Task: estimate the r2SCAN+rVV10//rev-vdW-DF2 result for the reaction AlH(N(CH3)3)* → Al(N(CH3)3)* + H* on Al-terminated Ni2Al3(10-11) (remark: this method puts whole depositions too far uphill).
Answer: reaction energy with each species adsorbed separately -0.28 eV

Q: What does r2SCAN on HSE06 geometries give for a nearest-neighbor C_i–Sc_Si pair in 4H-silicon carbide in P6_3mc, No. 186 (4H polytype, charge -2, spin 1/2, on the quasi-cubic site of Si, about Cs symmetry, nucleus: Si with 4 C at 1.86 to 1.89 Å, 4.41 Å from the atom with the most spin, mean of 2 alike)?
A: The atomic spin population (Voronoi partitioning) is 0.010 electrons.

Task: estimate the ωB97M-V//ωB97X-D3(BJ) result for the gas-phase ligand exchange HfF4 + SiH2I2 → HfF3I + SiH2FI.
Answer: Eckart tunneling coefficient of the highest-lying transition state at 100 °C 1, Eckart tunneling coefficient of the highest-lying transition state at 200 °C 1, Eckart tunneling coefficient of the highest-lying transition state at 300 °C 1 and Eckart tunneling coefficient of the highest-lying transition state at 400 °C 1

Q: What does DFT-r2SCAN give for diffusion of sulfur along a Σ7 (321)[-111] symmetrical tilt grain boundary in face-centered cubic copper (remark: this method missed its lab check; may depend on the cell's width)?
A: The E_m(S_i) along [-111], interstitial or interstitialcy is 0.95 eV and the E_m(S_i) along [1-45], interstitial or interstitialcy is 0.95 eV.

Q: What does PBE0-D3(BJ) on r2SCAN+rVV10 geometries give for the reaction Al-N + H2 → Al-H + H-N of one molecule with one Al-N bond in amorphous Al3O3N (at one 1.93 Å bond picked for a low product, with the attacked Al bonded to 2 O and 2 N, and the leaving N to 4 Al at angles of 100°, 107° and 107° to the bond) (remark: not checked against measurements; a learned potential made the glass; other bonds change too; the search is unsure in glasses with a metal)?
A: The energy of the pre-reaction complex relative to the gas-phase molecule and the bare glass is 1.16 eV.

Task: estimate the PBE0-D3(BJ)/SMD//B3LYP-D4 with 12 explicit outer waters result for the conversion of [Ce(C3H2O4)2(H2O)4]⁻ into [Ce(C3H2O4)2(OH)(H2O)2]²⁻ + H2O + H⁺ in aqueous solution (ligand, in any protonation state: malonate) (remark: the same calculation in ωB97M-V/SMD missed its lab check; the method's mean absolute error on like measurements is 2.2 log units).
Answer: pK_a at 25 °C 10.4

Task: estimate the r2SCAN+rVV10//rev-vdW-DF2 result for an adsorbed H atom on the Si-terminated Mo3Si(110) surface precovered with 5.9 I atoms/nm² (1.35 nm² surface supercell) (remark: the same calculation in rev-vdW-DF2 missed its lab check on clean surfaces).
Answer: E_f [reference species: H2(g)] -0.08 eV and change in adsorption energy relative to the clean surface (positive = weaker binding) 0.06 eV

Q: What does rev-vdW-DF2 give for Al(C2H5)3 adsorbed on Al-terminated RuAl(100) precovered with 2.5 (EtCp) per nm² (1.61 nm² cell) (remark: this method missed its lab check on clean surfaces)?
A: The energy of adsorption (negative = exothermic) is -0.78 eV.